DFT-r2SCAN gives Ga6Cu4La (#187) a real relative permittivity (n² − k²) at 633 nm of -17 and an imaginary part of the dielectric constant at a wavelength of 633 nm of 28.

DFT-r2SCAN gives Pd5MgSi2 (#71) a Pd 4d PDOS at EF (states/eV/Pd atom) of 0.20 and a Si 3p PDOS at EF (states/eV/Si atom) of 0.41.

r²SCAN+rVV10 predicts that TaSeBr (#12) has a real relative permittivity (n² − k²) at 633 nm of 7.9 and an imaginary part of the dielectric constant at a wavelength of 633 nm of 3.5.

DFT-r2SCAN predicts that Zn5Ta (#65) has a Ta 5d PDOS at EF (states/eV/Ta atom) of 1.08 and a Zn 3d PDOS at EF (states/eV/Zn atom) of 0.012.